Calculated properties

Mo₂CGe [R3m, No. 160], in the V₂CGe lattice by PBEsol => in-plane ρ0 × λ (⊥ c) 7.220 10⁻¹⁶ Ω m², ρ0 × λ (∥ c) 9.946 10⁻¹⁶ Ω m²
NbPdGe [P63mc] by PBEsol => in-plane ρ0 × λ (⊥ c) 21.37 10⁻¹⁶ Ω m², ρ0 × λ (∥ c) 13.17 10⁻¹⁶ Ω m², ν_VRH 0.348, longitudinal wave speed cL in a polycrystal 5.212 km/s, polycrystalline shear wave velocity 2.519 km/s, ΘD (elastic) 337.0 K